Relaxed structures from a DFT study of interstitial H in amorphous In-Sn oxide (In:Sn = 9:1)

They can include metastable forms and reference structures, such as a clean host or a free molecule. Learned potentials proposed many of the starting structures, and made any amorphous part.

A periodic cell (HIn54O93Sn6, charge -1), relaxed in HSE06:
154
Lattice="12.6085 0 0 0 12.6085 0 0 0 12.6085" pbc="T T T"
O 9.194 9.386 0.07
O 12.178 8.626 0.184
O 6.121 10.98 0.195
O 10.227 6.231 0.258
In 4.404 9.811 0.73
O 0.24 11.884 0.748
H 4.077 2.801 0.793
In 6.022 4.746 0.806
In 12.377 6.439 0.814
O 2.824 11.129 0.876
In 8.163 11.102 0.939
In 2.15 0.542 1.042
In 11.638 2.712 1.023
In 1.244 9.739 0.952
O 9.694 3.687 1.211
O 2.069 6.262 1.399
O 3.568 2.581 1.609
In 1.971 4.069 1.642
In 10.666 8.941 1.717
O 0.883 2.15 1.783
O 6.407 2.982 1.924
In 7.101 8.027 1.914
In 8.465 2.095 1.982
O 12.477 4.642 2.002
O 4.881 8.209 1.977
In 9.369 5.616 2.075
O 10.649 1.238 2.329
O 7.258 5.794 2.272
O 9.939 10.952 2.265
Sn 5.653 0.115 2.385
O 7.705 0.067 2.462
O 4.501 5.345 2.546
O 9.143 7.735 2.528
O 7.338 10.04 2.638
O 12.397 10 2.601
In 11.76 12.01 2.572
O 11.924 7.303 2.712
Sn 3.284 7.101 2.809
O 2.313 8.905 2.782
O 4.75 11.056 3.046
O 2.321 0.337 3.154
In 4.738 3.113 3.339
O 8.919 2.778 3.903
O 2.543 3.603 3.899
In 1.153 1.962 3.984
In 12.223 5.483 4.014
In 0.577 8.659 4.029
In 8.707 11.029 4.019
O 5.55 1.211 4.069
O 10.051 5.615 4.112
In 5.975 5.989 4.08
O 1.609 6.51 4.056
O 6.778 7.951 4.106
In 2.948 11.195 4.122
In 5.875 9.787 4.325
O 12.32 0.335 4.387
In 10.549 1.619 4.49
O 12.004 3.19 4.589
O 4.111 6.897 4.749
In 8.889 7.485 4.675
O 5.514 4.165 4.911
O 9.625 9.377 4.939
O 1.302 10.434 5.111
O 9.363 0.006 5.225
In 8.851 4.282 5.302
In 2.581 5.219 5.404
O 6.96 11.269 5.36
O 7.638 5.958 5.502
O 4.155 9.86 5.549
In 6.947 0.903 5.649
O 12.068 7.948 5.642
O 3.093 12.527 5.967
O 0.426 5.175 6.084
In 0.817 12.228 6.145
O 1.187 1.839 6.278
O 7.704 2.789 6.303
In 4.292 8.027 6.644
In 12.177 3.324 6.776
In 10.638 9.192 6.764
O 5.283 1.822 6.912
O 10.494 1.773 6.887
In 5.825 3.922 6.925
O 3.478 4.041 6.925
In 3.153 1.884 7.011
O 10.183 4.391 7.036
O 6.383 8.72 7.021
O 9.319 7.435 7.134
O 11.682 11.554 7.135
O 2.517 6.696 7.185
In 0.472 7.091 7.228
Sn 9.823 12.472 7.3
O 5.15 6.218 7.409
In 3.64 11.041 7.364
O 7.753 0.23 7.54
In 7.222 6.899 7.618
O 9.278 10.54 7.606
In 7.192 10.595 7.552
O 7.495 4.765 7.997
In 8.895 2.925 8.053
O 1.765 11.749 8.133
O 12.099 8.834 8.232
O 3.496 9.18 8.26
O 5.437 11.556 8.345
In 10.199 6.038 8.367
Sn 3.58 5.519 8.537
In 5.795 1.032 8.778
O 12.453 3.183 8.854
O 12.181 6.243 8.928
In 0.029 10.805 8.915
O 3.575 1.527 9.094
O 10.035 0.301 9.28
O 7.243 2.427 9.379
O 4.916 4.222 9.356
O 2.254 4.448 9.524
O 7.063 6.753 9.773
O 7.562 10.218 9.795
In 11.527 1.76 9.951
O 9.66 2.772 10.048
In 6.883 4.487 10.011
O 3.502 7.023 10.038
In 2.328 0.098 10.085
O 9.448 5.439 10.125
O 0.219 0.032 10.177
O 9.959 8.148 10.249
O 1.128 9.485 10.216
In 0.357 4.727 10.294
Sn 3.069 9.139 10.262
O 3.572 11.123 10.425
O 11.227 10.425 10.536
In 12.099 8.2 10.563
In 5.766 10.992 10.634
O 6.322 0.379 10.729
In 8.53 1.005 10.679
Sn 9.277 10.003 10.745
In 3.399 3.131 10.802
In 5.633 7.27 11.103
O 4.944 9.152 11.125
O 0.569 6.535 11.44
In 8.741 6.926 11.454
In 9.71 4.096 11.712
O 9.172 11.823 11.748
O 2.638 1.288 11.751
O 11.8 3.916 11.791
In 11.491 12.036 11.819
O 7.62 4.783 11.922
O 11.084 1.4 11.994
O 5.063 3.12 12.045
In 2.705 6.356 11.992
O 2.176 4.274 12.146
O 4.737 5.888 12.258
O 2.715 8.593 12.312
O 7.135 7.625 12.512
In 5.963 1.404 12.594
O 8.005 1.694 12.565

A periodic cell (In54O93Sn6), relaxed in r2SCAN:
153
Lattice="12.6085 0 0 0 12.6085 0 0 0 12.6085" pbc="T T T"
O 7.749 1.479 0.061
O 12.096 8.607 0.135
O 9.136 9.505 0.068
O 10.243 6.214 0.259
O 5.923 11.598 0.624
O 0.238 11.868 0.68
In 5.968 4.761 0.774
In 12.391 6.479 0.818
In 1.173 9.746 0.842
In 4.406 9.874 0.814
O 2.783 11.079 0.801
In 8.179 11.296 0.931
In 2.299 0.493 1.069
In 11.715 2.689 1.052
O 9.701 3.673 1.223
O 2.002 6.387 1.324
O 4.401 1.146 1.672
O 1.087 2.184 1.726
In 10.596 9 1.666
In 2.031 4.209 1.79
In 8.371 2.156 1.946
O 6.353 3.05 1.94
In 7.106 8.075 1.912
O 4.87 8.185 1.936
O 12.483 4.618 1.963
In 9.331 5.633 2.065
O 7.201 5.808 2.256
O 9.938 11.036 2.257
O 10.752 1.263 2.354
O 4.355 5.275 2.445
O 7.713 0.142 2.549
O 9.135 7.762 2.532
O 12.368 9.98 2.536
O 7.253 10.135 2.599
In 11.867 12.028 2.578
Sn 5.707 12.448 2.566
O 11.902 7.274 2.734
Sn 3.26 7.12 2.772
O 2.279 8.937 2.872
O 1.91 0.034 3.132
O 4.62 10.882 3.098
In 4.801 2.9 3.346
O 2.676 3.378 3.752
In 1.095 1.876 3.949
O 8.809 2.742 3.911
O 1.654 6.3 3.941
In 12.183 5.449 4.02
In 0.45 8.642 4.003
In 8.687 11.047 4.006
O 9.999 5.609 4.107
In 5.946 5.934 4.053
O 6.798 7.925 4.078
In 2.764 10.961 4.094
O 5.609 1.082 4.153
In 5.827 9.687 4.441
O 12.19 0.31 4.484
In 10.486 1.623 4.487
O 11.989 3.202 4.522
O 4.121 6.909 4.703
In 8.889 7.483 4.725
O 5.321 4.159 4.933
O 9.631 9.416 4.915
O 1.137 10.315 5.225
O 9.218 0.061 5.268
In 8.834 4.275 5.304
O 6.93 11.214 5.349
In 2.66 5.163 5.352
O 7.564 5.916 5.532
O 11.947 7.853 5.586
O 4.042 9.809 5.574
In 7.061 0.921 5.65
O 2.993 12.485 5.897
O 0.449 5.169 6.057
In 0.757 12.224 6.148
O 1.158 1.86 6.216
O 7.671 2.846 6.365
In 12.167 3.329 6.737
In 4.243 8.014 6.674
In 10.645 9.286 6.742
O 10.449 1.825 6.851
O 5.243 1.85 6.865
O 6.343 8.709 6.944
In 3.119 1.864 6.966
O 3.328 4.045 6.965
In 5.816 3.952 6.966
O 10.189 4.442 7.015
O 9.261 7.501 7.061
O 2.513 6.726 7.164
In 0.471 7.131 7.15
O 11.613 11.569 7.151
In 3.536 11.037 7.344
O 5.133 6.191 7.386
Sn 9.786 12.527 7.364
In 7.17 10.588 7.5
O 7.696 0.22 7.58
In 7.187 6.889 7.645
O 9.255 10.565 7.684
In 8.9 3.014 8.114
O 1.698 11.812 8.144
O 7.519 4.782 8.152
O 12.119 8.892 8.175
In 10.163 6.119 8.302
O 3.506 9.201 8.323
O 5.372 11.563 8.252
Sn 3.536 5.534 8.529
In 5.766 1.058 8.715
O 12.462 3.201 8.815
O 12.177 6.351 8.861
In 12.591 10.863 8.946
O 3.522 1.572 9.064
O 4.883 4.163 9.186
O 10.019 0.429 9.31
O 7.235 2.389 9.394
O 7.433 10.148 9.749
O 2.28 4.636 9.782
O 7.082 6.796 9.797
O 3.581 7.104 10.027
In 2.294 0.179 10.091
In 11.513 1.889 10.093
O 9.605 2.862 10.128
In 6.721 4.358 10.163
In 0.229 4.804 10.161
O 9.805 5.549 10.183
O 9.89 8.2 10.19
O 0.201 0.137 10.251
Sn 2.996 9.153 10.319
O 1.048 9.526 10.268
In 5.616 11.019 10.377
O 3.478 11.136 10.361
In 12.039 8.18 10.504
O 11.155 10.474 10.503
O 6.176 0.345 10.679
In 8.458 1.091 10.736
Sn 9.189 10.034 10.688
In 3.471 3.154 10.837
In 5.643 7.413 11.094
O 0.551 6.496 11.415
In 8.711 6.909 11.398
O 4.961 9.327 11.356
O 5.374 3.228 11.732
O 11.908 3.723 11.68
O 9.048 11.857 11.655
O 2.978 1.244 11.783
In 9.807 4.186 11.758
In 11.417 12.051 11.824
O 7.712 4.869 11.928
In 2.71 6.283 11.924
O 10.894 1.383 12.094
O 4.785 5.904 12.137
O 2.662 8.55 12.29
O 2.468 4.187 12.389
In 5.642 1.336 12.506
O 7.155 7.708 12.505
